crystal & space group & functional & remark & RPBE adsorption energy of H relative to that of OOH [eV] \\
\hline
AuMgSb & #216 & RPBE & −2.98 eV on another face & -2.46 \\